1. BaTiO3 [P63/mmc]: DFT (PBEsol) calculated E_gap 1.63 eV [experiment: BaTiO3 (tetragonal, P4mm): band gap 3.3 eV]
2. rhombohedral ordered AlP₀.₅As₀.₅ [R3m, #160], under biaxial strain of -2.4% in the (101̄0) plane: GW (G₀W₀@r2SCAN) calculated E_gap 1.98 eV
3. trigonal NaFeO₆I [P312, #149], under 5 GPa: r2SCAN meta-GGA atomic volume 11.4 Å3/atom
4. rock-salt YSb [Fm3̄m, #225]: DFT-LDA electronic DOS in a window of about ±0.2 eV centered on the Fermi energy 0.148 states/eV per atom
5. tetragonal Rb₂SCl₄Br₂ [I4/mmm, #139]: r2SCAN meta-GGA direction-averaged hole mass m_h (harmonic mean) 1.484 mₑ, Voigt–Reuss–Hill shear modulus 8.60 GPa, Hill Young's modulus E_H 21.70 GPa, elastic constant C11 27.38 GPa, elastic constant C12 6.83 GPa
6. tetragonal Zr₄RhFe [I422, #97]: PET-OMat-S (machine-learned potential) Voigt–Reuss–Hill shear modulus 16.58 GPa, Hill Young's modulus E_H 47.47 GPa, elastic constant C11 147.4 GPa, elastic constant C12 127.3 GPa, elastic constant C13 88.15 GPa, elastic constant C33 140.9 GPa
7. monoclinic CuZr [Cm, #8], uniaxially strained by -4.5% along [001], zero transverse strain: r2SCAN meta-GGA electronic DOS in a window of about ±0.2 eV centered on the Fermi energy 0.880 states/eV per atom, E_strain 20.36 meV per atom, uniaxial normal stress (compression negative) -8.441 GPa
8. hexagonal NpCl₃ [P6₃/m, #176], under uniaxial strain of +1.5% in the [0001] direction: r2SCAN meta-GGA calculated E_gap 1.34 eV